First-principles data

Compound & Space group & System & Method & Result \\
\hline
ZrTiN (zirconium titanium nitride) & Cmmm & (010) facet, film thickness 7.7 Å & PBE & average nearest-neighbor distance 2.139 Å; height difference between the highest and lowest nuclei in the film 6.645 Å; minimum distance between any two atoms 2.100 Å \\
TiVO4 (titanium vanadium oxide) & P-421m & (100) facet, film thickness 4.6 Å & PBEsol & average nearest-neighbor distance 1.793 Å; height difference between the highest and lowest nuclei in the film 4.246 Å; minimum distance between any two atoms 1.768 Å \\
ScCuTe2 (scandium copper telluride) & P3m1 & (11-20) facet, film thickness 4.2 Å & PBE & average nearest-neighbor distance 2.633 Å; height difference between the highest and lowest nuclei in the film 2.731 Å; minimum distance between any two atoms 2.566 Å \\
VW2CN2 & Amm2 & (010) surface, 7.1 Å film & PBEsol & average nearest-neighbor distance 2.066 Å; height difference between the highest and lowest nuclei in the film 5.568 Å; minimum distance between any two atoms 1.962 Å \\
BN & P-6m2 & sheet, 3 layers & rVV10 & average nearest-neighbor distance 1.453 Å; geometric thickness (center to center of the outermost atoms) 6.664 Å; average spacing between neighboring layers 3.332 Å \\
VCo2NiSi2 (vanadium cobalt nickel silicide) & Pmn21 & (100) facet, film thickness 7.3 Å & PBE & average nearest-neighbor distance 2.257 Å; minimum distance between any two atoms 2.157 Å \\
Sb2S3 & R-3m & sheet, 1 layer & PBE+D3(BJ) & average nearest-neighbor distance 2.703 Å; geometric thickness (center to center of the outermost atoms) 6.511 Å; cell parameter a 3.865 Å \\
CoCuAl3 intermetallic & P3m1 & (11-20) facet, film thickness 6.1 Å & PBEsol & average nearest-neighbor distance 2.402 Å; height difference between the highest and lowest nuclei in the film 4.220 Å; minimum distance between any two atoms 2.317 Å \\
CoNiSi2 (cobalt nickel silicide) & Pmc21 & (010) facet, film thickness 5.8 Å & PBE & average nearest-neighbor distance 2.229 Å; height difference between the highest and lowest nuclei in the film 4.836 Å; minimum distance between any two atoms 2.198 Å \\
Sn2Si3CGe4 & Cm & (010) surface, 5.8 Å film & PBE & average nearest-neighbor distance 2.278 Å; height difference between the highest and lowest nuclei in the film 5.307 Å; minimum distance between any two atoms 1.803 Å \\
Al6SbP2As3 & P31m & (10-10) surface, 6.0 Å film & PBEsol & average nearest-neighbor distance 2.387 Å; height difference between the highest and lowest nuclei in the film 4.528 Å; minimum distance between any two atoms 2.300 Å \\
Ni2HgSi & P4/mmm & (110) surface, 4.0 Å film & PBE & average nearest-neighbor distance 2.469 Å; height difference between the highest and lowest nuclei in the film 2.382 Å; minimum distance between any two atoms 2.325 Å \\